| formula | symmetry | system | functional | remark | highest phonon wavenumber at q = 0 (without LO–TO splitting) [cm^-1] |
|---|---|---|---|---|---|
| Hf3Si2 | P4/mbm | -1% biaxial strain in the (110) plane | PBEsol | without LO-TO splitting | 432 |
| TaAu | P4/nmm, tetragonal | ε_[100] = -1.2%, uniaxial | PBEsol | without LO-TO splitting | 184 |
| CsK2CeCl6 | R3 | - | MACE-MPA-0 (machine-learned potential) | without LO-TO splitting | 218 |
| NbRu$_2$Ni | P4/mmm, tetragonal | - | MACE-MPA-0 (machine-learned potential) | without LO-TO splitting | 206 |
| Cs2Sr2PBi | P4mm | +1.5% biaxial strain in the (100) plane | PBEsol | without LO-TO splitting | 182 |
| ZrCo$_2$P$_2$ | P$\bar{3}$m1, trigonal | - | MACE-MPA-0 (machine-learned potential) | without LO-TO splitting | 374 |
| CdHg3S3Te | Pmn21 | - | r²SCAN | without LO-TO splitting | 272 |
| Ir3In2Al | P4/mmm | +3.6% biaxial strain in the (001) plane, other dimensions held | r²SCAN | without LO-TO splitting | 321 |
| V$_3$MoS$_5$Se$_3$ | P3m1, trigonal | - | r²SCAN+D3(BJ) | without LO-TO splitting | 460 |
| ordered Zr$_{0.25}$Ti$_{0.75}$S$_2$ | R$\bar{3}$m, rhombohedral | at p = 1.5 GPa | LDA | without LO-TO splitting | 385 |
| ordered PbHg$_{0.5}$Zn$_{1.5}$O$_3$ | P3m1, trigonal | - | PBEsol | without LO-TO splitting | 522 |
| CaCu$_2$GeS$_4$ | I222, orthorhombic | - | PET-OMat-S (machine-learned potential) | without LO-TO splitting | 372 |